Calculated properties

Formula	System	Functional	Remark	Core-level Mo 3d5/2 binding energy (from the Fermi level, calibrated to one measured line) [eV]	Core-level Mo 3d5/2 binding-energy shift (relative to the substrate's own line) [eV]
pristine molybdenum (110) substrate	surface Mo atom (bonded to 10 Mo, and to O of the adsorbate; 0.1 Å above the adsorbate-free surface's top heavy atom; one of 2 alike) beside intact adsorbed Cr(CO)6, coverage 0.89 × 10¹⁴ cm⁻²	PBEsol ΔSCF on r²SCAN+rVV10 geometries	its lab check passed, but had no case like this	227.85	-0.05